Computed values

Compound & Symmetry & Functional & Remark & ΔH$_{mix}$ relative to CoPdSi (P4/nmm) and RuPdSi (P4/nmm) [meV/atom] \\
\hline
tetragonal Co$_3$RuPd$_4$Si$_4$ & I$\bar{4}$2m, #121 & AM05 & doubtful: it includes the strain energy of another functional's geometry & 9.832 \\